First-principles data

formula	symmetry	case	method	length of lattice vector a [Å]	c-axis length [Å]	volumetric mass density [g cm⁻³]	average distance from each atom to its closest neighbor [Å]	minimum first-shell distance around Se [Å]	maximum first-shell Se–neighbour separation r_max [Å]
HfTiSe4	P-4m2	at 4 GPa	GGA-PBEsol	4.427	6.405	7.174	2.579	2.551	3.312